Simulation summary

Within LDA, Y2ScAl2In3N8 (space group Cmm2) (remark: doubtful: it includes the strain energy of another functional's geometry) is found to have a mixing energy relative to Y₂Sc₃In₃N₈ and Y₂Al₃In₃N₈ in the Cmm2 structure of 114.2 meV per atom.